Simulation summary

Within MACE-MPA-0 (machine-learned potential), ZnIn$_{2}$SiO$_{4}$ (C2/m) is found to have a shear modulus (Hill average) of 45.44 GPa, a Young's modulus (Hill average) of 121.1 GPa, a Poisson's ratio (Hill average) of 0.332, a longitudinal speed of sound in a polycrystal of 5.376 km/s, a transverse speed of sound in a polycrystal of 2.696 km/s and an elastic Debye temperature of 384.4 K.

Within vdW-DF-C09, MgCdCl2 (C2/m) is found to have a shear modulus (Hill average) of 14.46 GPa, a Young's modulus (Hill average) of 37.13 GPa, an energy relative to the R-3m structure of -49.69 meV/atom and a Poisson's ratio (Hill average) of 0.284.

CoFe$_{2}$LuC (P4/mmm) was studied in DFT-PBEsol (remark: doubtful: the cell is unstable against strain in DFT), where its shear modulus (Hill average) equals 100.2 GPa, its Young's modulus (Hill average) equals 259.3 GPa, its elastic constant C11 equals 400.7 GPa, its elastic constant C12 equals 137.5 GPa, its elastic constant C13 equals 120.7 GPa and its elastic constant C33 equals 336.0 GPa.

In experiments on CdS (P63mc), the Young's modulus is 42 GPa. In experiments on CdS (hexagonal, P63mc), the shear modulus is 15 GPa (293 K, polycrystal average from single-crystal data) and the Poisson's ratio is 0.38 (293 K, polycrystal average from single-crystal data). zincblende CdS (F-43m) was studied in Stillinger-Weber (force field), where its shear modulus (Hill average) equals 41.66 GPa, its Young's modulus (Hill average) equals 101.8 GPa, its elastic constant C11 equals 108.0 GPa, its elastic constant C12 equals 37.56 GPa, its elastic constant C44 equals 46.59 GPa and its Poisson's ratio (Hill average) equals 0.222.

In3Ga3P2As4 (P3m1) was studied in PET-MAD-S 1.6 (machine-learned potential), where its shear modulus (Hill average) equals 33.86 GPa, its Young's modulus (Hill average) equals 85.90 GPa, its elastic constant C11 equals 108.7 GPa, its elastic constant C12 equals 43.46 GPa, its elastic constant C13 equals 28.78 GPa and its elastic constant C33 equals 137.6 GPa.

Within DFT (r2SCAN), MnNi2Al3 (P4/mmm) (remark: not the ground state; doubtful) is found to have a shear modulus (Hill average) of 74.63 GPa, a Young's modulus (Hill average) of 187.7 GPa, an elastic constant C11 of 189.6 GPa, an elastic constant C12 of 86.20 GPa, an elastic constant C13 of 112.5 GPa and an elastic constant C33 of 158.5 GPa.

Ti6CoPt (I4/mmm) was studied in PET-OMat-S (machine-learned potential), where its shear modulus (Hill average) equals 47.20 GPa, its Young's modulus (Hill average) equals 126.5 GPa, its elastic constant C11 equals 192.5 GPa, its elastic constant C12 equals 99.78 GPa, its elastic constant C13 equals 113.0 GPa and its elastic constant C33 equals 156.4 GPa.

CS2 (P42/mnm) was studied in optB86b-vdW, where its shear modulus (Hill average) equals 1.83 GPa, its Young's modulus (Hill average) equals 5.00 GPa, its elastic constant C11 equals 6.57 GPa, its elastic constant C12 equals 6.09 GPa and its elastic constant C13 equals 5.07 GPa.